Calculated properties

Task: estimate the PBEsol result for vanadium-site cobalt (Co_V) in VTi₂N₃ [I4/mmm] (1/5 substitution).
Answer: D(E) averaged from about 0.4 eV below to about 0.4 eV above E_F 0.559 states/eV per atom

Q: What does PBEsol give for aluminum-site germanium (Ge_Al) (5-fold site) in Al₂O₃ [R3m] (1/14 substitution) (remark: doubtful)?
A: The total magnetization of the cell is 0.111 μ_B and the largest local spin magnetic moment μ_spin is 0.017 μ_B.